At the revTPSS level, cubic TaBiBa2O6 (Fm-3m) (at a pressure of 5 GPa) shows a hole mass (harmonic mean over directions) of 0.349 m_e. According to DFT-LDA, ScNa2AsSe2S2 (P2/m) has a hole mass (harmonic mean over directions) of 0.366 m_e. At the r2SCAN meta-GGA level, Cd5HgSe3Te3 (Pm) shows a hole mass (harmonic mean over directions) of 0.152 m_e. According to BLYP, Ir2NbYSb2 (Pmn2_1) has a hole mass (harmonic mean over directions) of 0.552 m_e. At the HSE06 hybrid DFT level, zircon-type hafnium silicate (uniaxial [001] strain of +1%, laterally clamped) (remark: doubtful: two programs disagree under PBEsol) shows a hole mass (harmonic mean over directions) of 2.200 m_e. At the DFT (PBEsol) level, GaY3O6 (Cmc2_1) (uniaxial [100] strain of +2.4%, laterally clamped) (remark: doubtful) shows a hole mass (harmonic mean over directions) of 1.826 m_e. At the BLYP level, YLaO2Te (I4mm) shows a hole mass (harmonic mean over directions) of 0.515 m_e. According to revTPSS, K4Cu2AsSb (Amm2) (-2% uniaxial strain along [100]) has a hole mass (harmonic mean over directions) of 1.536 m_e. According to DFT (PBEsol), ordered Rb0.4Na0.6Br (C2/m) (-1% [001] uniaxial strain) has a hole mass (harmonic mean over directions) of 1.226 m_e, an energy relative to the unstrained cell of 0.234 meV/atom and a uniaxial stress, positive in tension of -0.195 GPa. According to revTPSS, WSc6O12 (R-3) (remark: doubtful) has a hole mass (harmonic mean over directions) of 1.024 m_e. According to rVV10, hcp argon (P6_3/mmc) (at a pressure of 2 GPa) has a hole mass (harmonic mean over directions) of 1.852 m_e. According to r2SCAN meta-GGA, WIn6O12 (R-3) (biaxial ε∥ = +1.6%, (10-10) plane) (remark: doubtful) has a hole mass (harmonic mean over directions) of 6.661 m_e. At the HSE06 hybrid DFT level, Ir5Ta4P5 (I-4) (at a pressure of 6 GPa) (remark: doubtful: two programs disagree under PBEsol) shows a hole mass (harmonic mean over directions) of 1.987 m_e. At the r2SCAN meta-GGA level, ordered In0.4Al0.6As0.8Sb0.2 (Imm2) (remark: doubtful) shows a hole mass (harmonic mean over directions) of 0.378 m_e. According to HSE06 hybrid DFT, In2CuSbSe2 (I-4m2) (remark: doubtful: the gap is so narrow that the bands may be inverted) has a hole mass (harmonic mean over directions) of 0.106 m_e. At the mBJ level, Sn3P4 (P-43m) (biaxial ε∥ = +0.8%, (111) plane) shows a hole mass (harmonic mean over directions) of 0.389 m_e and a median energy of the optical transitions of 4.000 eV.